Calculated properties

Crystal  Space group  Functional  Remark  Result
HfS2  #166  rVV10  -  lowest optical phonon at the zone centre (negative if imaginary) 133.2 cm⁻¹
Mg3Sb2O8  #166  r2SCAN+rVV10  doubtful  hole mass (harmonic mean over directions) 0.968 m_e